Simulation summary

r²SCAN gives the FeNi2 (101) surface (space group I41/amd) (10.3 Å slab) an average distance from each atom to its closest neighbor of 2.424 Å, a distance between the top and bottom atomic planes of the slab of 9.844 Å and a shortest interatomic distance of 2.353 Å.
r²SCAN predicts that the TaNi2Al3 (110) surface (space group P4/mmm) (6.1 Å slab) has an average distance from each atom to its closest neighbor of 2.494 Å, a distance between the top and bottom atomic planes of the slab of 4.294 Å and a shortest interatomic distance of 2.383 Å.
GGA-PBEsol gives the ordered AlAs0.5Sb0.5 (110) surface (space group Amm2) (7.7 Å slab) an average distance from each atom to its closest neighbor of 2.532 Å, a distance between the top and bottom atomic planes of the slab of 7.624 Å and a shortest interatomic distance of 2.359 Å.
r²SCAN gives the ScPdSi (11-20) surface (space group P-6m2) (10.6 Å slab) an average distance from each atom to its closest neighbor of 2.548 Å and a distance between the top and bottom atomic planes of the slab of 8.571 Å.
GGA-PBEsol predicts that the Pt2GeBi (010) surface (space group Pbcm) (7.3 Å slab) has an average distance from each atom to its closest neighbor of 2.575 Å, a distance between the top and bottom atomic planes of the slab of 6.058 Å and a shortest interatomic distance of 2.479 Å.
r²SCAN predicts that the (101) surface of Ca5Zn4Ga (space group P4/mmm) (10.6 Å film) has an average distance from each atom to its closest neighbor of 3.028 Å, a distance between the top and bottom atomic planes of the slab of 9.950 Å and a shortest interatomic distance of 2.652 Å.
r²SCAN predicts that the PtAuAg2 (110) surface (space group Pmm2) (6.9 Å slab) has an average distance from each atom to its closest neighbor of 2.792 Å, a distance between the top and bottom atomic planes of the slab of 4.863 Å and a shortest interatomic distance of 2.678 Å.
r²SCAN gives the Rh3In (001) surface (space group Pmmn) (9.5 Å slab) an average distance from each atom to its closest neighbor of 2.663 Å, a distance between the top and bottom atomic planes of the slab of 8.134 Å and a shortest interatomic distance of 2.554 Å.
r²SCAN gives the IrAl3 (100) surface (space group P42/mnm) (9.8 Å slab) an average distance from each atom to its closest neighbor of 2.448 Å, a distance between the top and bottom atomic planes of the slab of 8.257 Å and a shortest interatomic distance of 2.372 Å.
r²SCAN predicts that the MgTi2C (11-20) surface (space group R-3m) (4.6 Å slab) has an average distance from each atom to its closest neighbor of 2.266 Å, a distance between the top and bottom atomic planes of the slab of 3.012 Å and a shortest interatomic distance of 1.993 Å.
GGA-PBEsol predicts that a slab cut parallel to the (100) plane of Pd2Au2Bi (thickness: approx. 14 Å, indexing: ordered cell, substitution: Cu for outermost Au) has an average distance from each atom to its closest neighbor of 2.672 Å, a thickness d from the bottommost to the topmost atom of 12.56 Å and a separation between a replacement atom and the closest atom in the rest of the thin film of 2.503 Å.
r²SCAN predicts that the (010) surface of Cs3NaTe4 (space group Immm) (16.1 Å film) has an average distance from each atom to its closest neighbor of 3.221 Å, a distance between the top and bottom atomic planes of the slab of 15.86 Å and a shortest interatomic distance of 2.757 Å.
r²SCAN gives the CaV2Ga4 (101) surface (space group I4/mmm) (4.0 Å slab) an average distance from each atom to its closest neighbor of 2.466 Å, a distance between the top and bottom atomic planes of the slab of 2.588 Å and a shortest interatomic distance of 1.849 Å.
r²SCAN gives the YbAl2Si2 (11-20) surface (space group P-3m1) (12.4 Å slab) an average distance from each atom to its closest neighbor of 2.566 Å, a distance between the top and bottom atomic planes of the slab of 10.64 Å and a shortest interatomic distance of 2.446 Å.
HSE gives the Tl3In2I5 (100) surface (space group C2/m) (14.0 Å slab) an average distance from each atom to its closest neighbor of 3.288 Å, a distance between the top and bottom atomic planes of the slab of 12.67 Å and a shortest interatomic distance of 3.192 Å.
GGA-PBEsol predicts that the Fe5Ni6Ge (001) surface (space group Immm) (15.7 Å slab) has an average distance from each atom to its closest neighbor of 2.441 Å, a distance between the top and bottom atomic planes of the slab of 14.12 Å and a shortest interatomic distance of 2.424 Å.
r²SCAN gives the Co2Sn3 (0001) surface (space group P63/mmc) (6.3 Å slab) an average distance from each atom to its closest neighbor of 2.498 Å, a distance between the top and bottom atomic planes of the slab of 4.318 Å and a shortest interatomic distance of 2.371 Å.
r²SCAN gives the BaIr2BAs (100) surface (space group I4mm) (11.9 Å slab) an average distance from each atom to its closest neighbor of 2.373 Å, a distance between the top and bottom atomic planes of the slab of 11.21 Å and a shortest interatomic distance of 1.987 Å.
r²SCAN gives the La2RhGa (010) surface (space group P21/m) (7.8 Å slab) an average distance from each atom to its closest neighbor of 2.649 Å, a distance between the top and bottom atomic planes of the slab of 5.922 Å and a shortest interatomic distance of 2.522 Å.
HSE predicts that the (110) surface of Cs5AuBr4 (space group I4/mmm) (14.4 Å film) has an average distance from each atom to its closest neighbor of 3.643 Å, a distance between the top and bottom atomic planes of the slab of 11.19 Å and a shortest interatomic distance of 3.622 Å.
HSE predicts that the Rb2NaMnO4 (010) surface (space group P21/m) (5.9 Å slab) has an average distance from each atom to its closest neighbor of 2.036 Å, a distance between the top and bottom atomic planes of the slab of 4.668 Å and a shortest interatomic distance of 1.662 Å.
r²SCAN gives the D0a NbNi3 (001) surface (4.5 Å slab) an average distance from each atom to its closest neighbor of 2.448 Å, a distance between the top and bottom atomic planes of the slab of 2.709 Å and a shortest interatomic distance of 2.433 Å.
GGA-PBEsol gives the Zr4CoAg (110) surface (space group P4/mmm) (9.0 Å slab) an average distance from each atom to its closest neighbor of 2.702 Å, a distance between the top and bottom atomic planes of the slab of 6.807 Å and a shortest interatomic distance of 2.472 Å.
GGA-PBEsol gives the UAsS (100) surface (space group I4/mmm) (5.7 Å slab) an average distance from each atom to its closest neighbor of 2.683 Å, a distance between the top and bottom atomic planes of the slab of 5.021 Å and a shortest interatomic distance of 2.577 Å.
r²SCAN predicts that the TiVS3 (100) surface (space group P21/m) (11.4 Å slab) (remark: doubtful) has an average distance from each atom to its closest neighbor of 2.347 Å, a distance between the top and bottom atomic planes of the slab of 11.60 Å and a shortest interatomic distance of 2.233 Å.
r²SCAN predicts that the (100) surface of HfPtPdCu (space group I-4m2) (4.0 Å film) has an average distance from each atom to its closest neighbor of 2.660 Å, a distance between the top and bottom atomic planes of the slab of 2.570 Å and a shortest interatomic distance of 2.618 Å.
r²SCAN gives the BaNiRuGe2 (100) surface (space group I-4m2) (4.0 Å slab) an average distance from each atom to its closest neighbor of 2.529 Å, a distance between the top and bottom atomic planes of the slab of 3.714 Å and a shortest interatomic distance of 2.248 Å.
HSE predicts that the MgMnF4 (001) surface (space group C2/c) (3.6 Å slab) has an average distance from each atom to its closest neighbor of 2.048 Å, a distance between the top and bottom atomic planes of the slab of 1.957 Å and a shortest interatomic distance of 1.997 Å.
r²SCAN gives the Ac4CoCl5 (100) surface (space group Immm) (4.0 Å slab) an average distance from each atom to its closest neighbor of 2.769 Å, a distance between the top and bottom atomic planes of the slab of 2.623 Å and a shortest interatomic distance of 2.483 Å.
r²SCAN gives the (110) surface of Zr3Ga7 (space group C2/m) (7.7 Å film) an average distance from each atom to its closest neighbor of 2.693 Å, a distance between the top and bottom atomic planes of the slab of 6.769 Å and a shortest interatomic distance of 2.451 Å.
HSE gives the (100) surface of InGa2Al3P6 (space group C2) (17.6 Å film) an average distance from each atom to its closest neighbor of 2.366 Å, a distance between the top and bottom atomic planes of the slab of 16.31 Å and a shortest interatomic distance of 2.328 Å.
HSE predicts that the ordered Mg0.5Zn0.5Te (110) surface (space group I-42d) (15.5 Å slab) has an average distance from each atom to its closest neighbor of 2.670 Å, a distance between the top and bottom atomic planes of the slab of 13.89 Å and a shortest interatomic distance of 2.585 Å.